First-principles data

1. gas-phase complex formed between MoCl5 and cyclic OSiH2OSiH2 before they react to yield Mo(OSiH2OSiH2Cl)Cl4, doublet; second reactant: a molecular model of a siloxane ring of two Si; surface modeled: silica: PBE0-D3(BJ)//ωB97X-D3(BJ) (remark: not checked against measurements) enthalpy at 298 K relative to the separated reactants -81.0 kJ/mol
2. NbBr5···CH3OH precursor complex on the gas-phase protolysis pathway to Nb(CH3O)Br4 + HBr, singlet: PW6B95-D3(BJ)//ωB97X-D3(BJ) (remark: not checked against measurements) enthalpy at 298 K relative to the separated reactants -72.9 kJ/mol
3. reactant complex of the gas-phase abstraction Ru(chd)(CO)3 + H → Ru(cyclo[CH2CHCHCHCHCH])(CO)3 + H2, doublet; chd: 1,3-cyclohexadiene: r2SCAN-D4//ωB97X-D3(BJ) (remark: not checked against measurements) enthalpy at 298 K relative to the separated reactants -101.7 kJ/mol
4. gas-phase intermediate on the protolysis route from NbCl5 + N2H4 to Nb(NH2NH)Cl4 + HCl, singlet, whose only reacting bonds are the old H-N and the new Nb-N: PW6B95-D3(BJ)//ωB97X-D3(BJ) (remark: not checked against measurements) enthalpy at 298 K relative to the separated reactants -24.4 kJ/mol
5. gas-phase pre-insertion complex of TaCl5 and SiCl2 leading to Ta(SiCl3)Cl4, singlet: r2SCAN-D4//ωB97X-D3(BJ) (remark: not checked against measurements) enthalpy at 298 K relative to the separated reactants -49.8 kJ/mol
6. the reactant complex of the gas-phase oxidative addition Ru(PhEt) + NH3 → RuH(PhEt)(NH2), triplet; PhEt: ethylbenzene: PW6B95-D3(BJ)//ωB97X-D3(BJ) (ωB97X-V for some structures) (remark: not checked against measurements) enthalpy at 298 K relative to the separated reactants -87.6 kJ/mol
7. product complex for the gas-phase abstraction reaction RhCl3 + H → RhCl2 + HCl, doublet: r2SCAN-D4//ωB97X-D3(BJ) (remark: not checked against measurements; a ground state's spin is unsure) enthalpy at 298 K relative to the separated reactants -220.9 kJ/mol
8. the reactant complex of the gas-phase protolysis NbF5 + HN(CH3)2 → Nb(N(CH3)2)F4 + HF, singlet: PBE0-D3(BJ)//ωB97X-D3(BJ) (remark: not checked against measurements) enthalpy at 298 K relative to the separated reactants -127.1 kJ/mol
9. reactant complex of the gas-phase oxygen transfer RhCl(PF3) + N2O → RhOCl(PF3) + N2, triplet: r2SCAN-D4//ωB97X-D3(BJ) (remark: not checked against measurements) enthalpy at 298 K relative to the separated reactants -30.9 kJ/mol
10. complex between the products Si(OCH3)2(CH2CH2CH3)(OSiH2OSiH2OH) and CH3OH of the gas-phase reaction of Si(OCH3)3(CH2CH2CH3) with HOSiH2OSiH2OH, singlet; second reactant: a molecular model of a pair of neighbouring silanols; surface modeled: silica: ωB97M-V//ωB97X-D3(BJ) (remark: not checked against measurements) enthalpy at 298 K relative to the separated reactants -77.4 kJ/mol
11. RhCl(CO)2···N2H4 precursor complex on the gas-phase protolysis pathway to Rh(NH2NH)(CO)2 + HCl, singlet: r2SCAN-D4//ωB97X-D3(BJ) (remark: not checked against measurements) enthalpy at 298 K relative to the separated reactants -162.0 kJ/mol
12. post-reactive complex for RhCl3 + Al(C2H5)3 → Rh(C2H5)Cl2 + Al(C2H5)2Cl (ligand exchange, gas phase), singlet: PBE0-D3(BJ)//ωB97X-D3(BJ) (remark: not checked against measurements; a ground state's spin is unsure) enthalpy at 298 K relative to the separated reactants -414.3 kJ/mol
13. prereaction complex for the ligand exchange NbBr5(g) + SiH3N(CH3)2(g) → Nb(N(CH3)2)Br4(g) + SiH3Br(g), singlet: PBE0-D3(BJ)//ωB97X-D3(BJ) (remark: not checked against measurements) enthalpy at 298 K relative to the separated reactants -61.7 kJ/mol
14. complex between the products RuO3 and Si(O)(NH2)3 of the gas-phase reaction of RuO4 with Si(NH2)3, doublet; second reactant: a molecular model of a K centre, which is a threefold Si with an unpaired electron; surface modeled: silicon nitride: ωB97M-V//ωB97X-D3(BJ) (remark: not checked against measurements) enthalpy at 298 K relative to the separated reactants -420.7 kJ/mol
15. the reactant complex of the gas-phase oxidative addition Rh(Me-amd)(CO) + H2O → RhH(Me-amd)(OH)(CO), singlet; Me-amd: N,N'-dimethylacetamidinate: r2SCAN-D4//ωB97X-D3(BJ) (remark: not checked against measurements) enthalpy at 298 K relative to the separated reactants -88.8 kJ/mol
16. Al(CH3)2Cl···N2H4 precursor complex on the gas-phase protolysis pathway to Al(NH2NH)(CH3)2 + HCl, singlet: PBE0-D3(BJ)//ωB97X-D3(BJ) (remark: not checked against measurements) enthalpy at 298 K relative to the separated reactants -123.4 kJ/mol